DFT results

BaLaCuS2Se (Cmcm), biaxially strained by +1.5% in the (100) plane / r²SCAN / distance from La to its farthest first-shell neighbor 3.015 Å / relative change in the (100) interplanar spacing -0.658 %
LaCe2In2 (Imm2) / PBEsol / distance from La to its farthest first-shell neighbor 3.846 Å
LiLa2RuO6 (C2/m), biaxially strained by -3.6% in the (001) plane / HSE06 / distance from La to its farthest first-shell neighbor 2.487 Å / relative change in the (001) interplanar spacing 2.668 %
La3FeAl2O9 (Cmmm), ε_[010] = -1.6%, uniaxial / r²SCAN / distance from La to its farthest first-shell neighbor 2.715 Å / mean strain normal to the load axis 0.390 %
La2Pd3Au4 (Fmmm), -3% biaxial strain in the (100) plane / r²SCAN / distance from La to its farthest first-shell neighbor 3.526 Å / relative change in the (100) interplanar spacing 2.748 %
La2Mo2C3 (C2/m), biaxially strained by +3% in the (100) plane / r²SCAN / distance from La to its farthest first-shell neighbor 2.822 Å / relative change in the (100) interplanar spacing -2.753 %
La4IrRh3Au2 (Cm), ε_[100] = +2.25%, uniaxial / r²SCAN / distance from La to its farthest first-shell neighbor 3.499 Å / mean strain normal to the load axis -0.771 %
La2ScInO6 (P21/c), pressure: 9 GPa / HSE06 / distance from La to its farthest first-shell neighbor 2.889 Å / dilatation ΔV/V -4.828 %